Calculated properties

Formula; Space group; Case; Functional; Result
tetragonal Sr2RuAuSi2; #115; -; PBEsol; "density of states within about 0.2 eV of the Fermi level 0.408 states/eV per atom; shear modulus (Hill average) 30.14 GPa; Young's modulus (Hill average) 69.94 GPa; elastic constant C11 122.3 GPa; elastic constant C12 46.44 GPa; elastic constant C13 23.01 GPa"
L12 NbRu3; Pm-3m; +1% uniaxial strain along [001]; r2SCAN; "density of states within about 0.2 eV of the Fermi level 1.040 states/eV per atom; mean Fermi velocity 5.100 10⁵ m/s; energy relative to the unstrained cell 1.008 meV/atom; uniaxial stress, positive in tension 2.320 GPa"
tetragonal Nb2Zn; #140; -; HSE06; density of states within about 0.2 eV of the Fermi level 0.581 states/eV per atom
tetragonal LaZnGa3; #119; -; HSE06; density of states within about 0.2 eV of the Fermi level 0.215 states/eV per atom